DFT-LDA gives orthorhombic Cu$_2$GeSe$_3$ [Imm2, no. 44] (remark: doubtful: it includes the strain energy of another functional's geometry) an energy per atom referenced to the Cc atomic arrangement of -1.482 meV atom⁻¹.